## gas-phase dissociation WF6(SMe2)⁻ (in loosely held pieces) → WF5(SMe2) + F⁻
ωB97M-V//ωB97X-D3(BJ) results
remark: not checked against measurements
0 K dissociation energy: 3.78 eV

## the gas-phase dissociation VO2(OH)⁻ → VO2⁻ + OH
ωB97M-V//ωB97X-D3(BJ) results
remark: not checked against measurements; unsure, as CCSD(T) disagrees
0 K dissociation energy: 5.13 eV

## gas-phase dissociation Mo(NtBu)Br2⁺ → MoBr2⁺ + NtBu
ωB97M-V//ωB97X-D3(BJ) results
remark: not checked against measurements
0 K dissociation energy: 5.44 eV

## the gas-phase dissociation SiCl4(NHMe2)⁻ → SiCl3(NHMe2) + Cl⁻
ωB97M-V//ωB97X-D3(BJ) results
remark: not checked against measurements
0 K dissociation energy: 1.40 eV

## the gas-phase dissociation SnH3Br⁺ → SnH3⁺ + Br
ωB97M-V//ωB97X-D3(BJ) results
remark: not checked against measurements
0 K dissociation energy: 0.93 eV

## the gas-phase dissociation WCl2Br3⁺ → WCl2Br2⁺ + Br
ωB97M-V//ωB97X-D3(BJ) results
remark: not checked against measurements; far from the other functionals
0 K dissociation energy: 1.38 eV

## the gas-phase dissociation NiCl(NH2)⁻ → NiCl⁻ + NH2
ωB97M-V//ωB97X-D3(BJ) results
remark: not checked against measurements; a ground state's spin is unsure
0 K dissociation energy: 3.72 eV

## gas-phase dissociation Ir(CNMe)⁺ → Ir + CNMe⁺, CNMe: methyl isocyanide
ωB97M-V//ωB97X-D3(BJ) results
remark: not checked against measurements
0 K dissociation energy: 6.81 eV

## gas-phase dissociation Hacac⁺ → CH3CCHC(O)CH3 + OH⁺, parent molecule: acetylacetone (enol)
ωB97M-V//ωB97X-D3(BJ) results
remark: not checked against measurements
0 K dissociation energy: 9.48 eV

## gas-phase dissociation Si(OMe)3(O2CH)⁺ → Si(OMe)3 + O2CH⁺ (rearranged)
ωB97M-V//ωB97X-D3(BJ) results
remark: not checked against measurements
0 K dissociation energy: 3.41 eV

## the gas-phase dissociation NbCl4(NHMe)⁻ → NbCl3(NHMe) + Cl⁻
ωB97M-V//ωB97X-D3(BJ) results
remark: not checked against measurements
0 K dissociation energy: 2.32 eV

## gas-phase dissociation GaMe2(OSiH3)⁻ → GaMe2⁻ + SiH3O
ωB97M-V//ωB97X-D3(BJ) results
remark: not checked against measurements
0 K dissociation energy: 4.15 eV

## gas-phase dissociation SnCpCl3⁻ → SnCpCl2 + Cl⁻
ωB97M-V//ωB97X-D3(BJ) results
remark: not checked against measurements
0 K dissociation energy: 2.08 eV

## the gas-phase dissociation GaBr2I⁺ → GaBrI + Br⁺
ωB97M-V//ωB97X-D3(BJ) results
remark: not checked against measurements
0 K dissociation energy: 5.27 eV

## gas-phase reaction IrCl(NH₂)⁻ → IrCl⁻ + NH₂
ωB97M-V//ωB97X-D3(BJ) results
remark: not checked against measurements; a ground state's spin is unsure
0 K dissociation energy: 3.89 eV

## gas-phase dissociation Co(EtCp)H⁺ (rearranged) → Co(EtCp) + H⁺
ωB97M-V//ωB97X-D3(BJ) results
remark: not checked against measurements
0 K dissociation energy: 9.27 eV

## gas-phase dissociation HfI(NMe2)3⁺ → HfI(NMe2)2 + NMe2⁺
ωB97M-V//ωB97X-D3(BJ) results
remark: not checked against measurements; a ground state's spin is unsure; the ion is taken intact, though it has a lower isomer
0 K dissociation energy: 5.58 eV

## gas-phase dissociation BF3(NCMe)⁻ → BF2(NCMe) + F⁻, NCMe: acetonitrile
ωB97M-V//ωB97X-D3(BJ) results
remark: not checked against measurements
0 K dissociation energy: 3.21 eV

## gas-phase formation of Br⁻ and NHBr from the loosely held adduct NHBr₂⁻
ωB97M-V//ωB97X-D3(BJ) results
remark: not checked against measurements
0 K dissociation energy: 0.61 eV

## gas-phase reaction GaBr₃(CO)⁻ → GaBr₃⁻ + CO
ωB97M-V//ωB97X-D3(BJ) results
remark: not checked against measurements
0 K dissociation energy: 0.09 eV

## gas-phase dissociation GeH2(OMe2)⁺ → GeH(OMe2) + H⁺
ωB97M-V//ωB97X-D3(BJ) results
remark: not checked against measurements
0 K dissociation energy: 9.10 eV

## gas-phase dissociation Rh(hfac)(CO)⁺ → Rh(CO)⁺ + hfac, hfac: hexafluoroacetylacetonato
ωB97M-V//ωB97X-D3(BJ) results
remark: not checked against measurements
0 K dissociation energy: 2.90 eV

## gas-phase dissociation Hf(tBu)Cl3⁺ → Hf(tBu)Cl2 + Cl⁺
ωB97M-V//ωB97X-D3(BJ) results
remark: not checked against measurements
0 K dissociation energy: 10.21 eV

## gas-phase dissociation PH(OMe)⁻ → PH⁻ + OCH3
ωB97M-V//ωB97X-D3(BJ) results
remark: not checked against measurements
0 K dissociation energy: 3.18 eV

## the gas-phase dissociation IrHCl2⁺ → IrCl2 + H⁺
ωB97M-V//ωB97X-D3(BJ) results
remark: not checked against measurements
0 K dissociation energy: 6.30 eV

## gas-phase fragmentation of TeF₆⁺ to F⁺ and neutral TeF₅
ωB97M-V//ωB97X-D3(BJ) results
remark: not checked against measurements
0 K dissociation energy: 7.08 eV

## gas-phase dissociation SiH3(SMe)⁻ (in loosely held pieces) → SiH2(SMe) + H⁻
ωB97M-V//ωB97X-D3(BJ) results
remark: not checked against measurements; the ion is at best metastable
0 K dissociation energy: 2.95 eV

## CHFBr⁺ formation from gaseous CHFClBr⁺ by neutral loss of Cl
ωB97M-V//ωB97X-D3(BJ) results
remark: not checked against measurements
0 K dissociation energy: 1.03 eV

## gas-phase dissociation GeMe2(NMe2)⁻ → GeMe(NMe2) + CH3⁻
ωB97M-V//ωB97X-D3(BJ) results
remark: not checked against measurements
0 K dissociation energy: 2.70 eV

## GaHI⁺ formation from gaseous GaH₂I⁺ by neutral loss of H
ωB97M-V//ωB97X-D3(BJ) results
remark: not checked against measurements
0 K dissociation energy: 1.21 eV

## gas-phase dissociation TeCl(NMe2)⁻ → Te(NMe2)⁻ + Cl
ωB97M-V//ωB97X-D3(BJ) results
remark: not checked against measurements
0 K dissociation energy: 2.64 eV

## gas-phase dissociation HfCl3(OtBu)⁻ → HfCl2(OtBu)⁻ + Cl
ωB97M-V//ωB97X-D3(BJ) results
remark: not checked against measurements
0 K dissociation energy: 5.00 eV